tungsten-doped R3m InGaZnO4 with a dopant concentration of 3.1×10²¹ cm⁻³ (25% of the zinc sites), Ga and Zn on separate crystal planes, periodically arranged neutral dopants, cell fixed to the undoped r2SCAN one, site point group m, spin-orbit interaction omitted / HSE06 on r2SCAN geometries (remark: not checked against measurements; another form is close in energy, and other methods may prefer it; the valence band edge is ill-defined) / mean energy of the third-lowest majority-spin W d level in the conduction band (above the valence band edge): 5.69 eV / bottom of the third-lowest majority-spin W d level in the conduction band (above the valence band edge): 5.52 eV / top of the third-lowest majority-spin W d level in the conduction band (above the valence band edge): 5.79 eV / filling of the third-lowest majority-spin W d level in the conduction band: 0.0 % / share on W of the third-lowest majority-spin W d level in the conduction band: 58 %